[DFT (r2SCAN)] rhombohedral Pt9Sc2Ba in R-3m, rhombohedral: interband ε2 (0.5 eV) = 65, interband ε2 (0.75 eV) = 49, interband ε2 (1 eV) = 47, interband ε2 (1.25 eV) = 46, interband ε2 (1.5 eV) = 41, interband ε2 (2 eV) = 27
[r²SCAN+rVV10 shifted to the HSE06 gap] monoclinic CaH4I2O10·4H2O in C2/c, monoclinic: onset of direct absorption at 1 per μm = 4.60 eV, calculated onset above band gap = 0.25 eV, onset of direct absorption at 10 per μm = 5.25 eV, direct absorption at 589 nm = 0.00 per μm, efficiency of an ideal solar cell 0.5 μm thick by direct absorption = 0.0 %